near-interfacial O vacancy in the am-Al<sub>2</sub>O<sub>3</sub>/SnO(001) heterostructure, 3.8 Å into the amorphous Al2O3 from interface 2, at a site bonded to 3 Al by HSE06+D3(BJ) (remark: one site in one model; one charge is only metastable; this method missed its lab check) => (+1/0) charge transition level above the VBM of SnO -0.33 eV, depth of the (+1/0) level below the SnO conduction band minimum 0.57 eV, trap energy E<sub>T</sub> − E<sub>V</sub> for the +1/0 transition, with respect to the a-Al<sub>2</sub>O<sub>3</sub> valence band 3.04 eV, CTL (+1/0) depth below the a-Al<sub>2</sub>O<sub>3</sub> CBM 2.40 eV